Computed values

a Si vacancy with added 4 H near the interface of pseudomorphic Si0.75Ge0.25 on Si(001), 3.4 Å into the Si0.75Ge0.25 from interface 1 by r²SCAN (remark: one site in one model; shallow levels aren't counted) -> charge state stable throughout the band gap of Si0.75Ge0.25 0.00 e
a Si dangling bond (backed by two Si and one Ge) with added SH near the interface of HfO2/SiO2 on Si0.75Ge0.25(001) strained to Si, 0.5 Å into the Si0.75Ge0.25 from interface 1, the upper (001) face of Si0.75Ge0.25 against SiO2 by r²SCAN (remark: one site in one model; shallow levels aren't counted; a lower structure may be missing; its depth differs with its charge) -> charge state stable throughout the band gap of Si0.75Ge0.25 0.00 e
SiO2 on Si0.75Ge0.25(001) coherently strained to Si, Si dangling bond (backed by two Si and one Ge, a model of the Pb1 centre) with added Br near the interface, at a depth of 1.0 Å in the Si0.75Ge0.25 from interface 1 by HISS (remark: one site in one model; shallow levels aren't counted; a lower structure may be missing; its depth differs with its charge) -> charge state stable throughout the band gap of Si0.75Ge0.25 0.00 e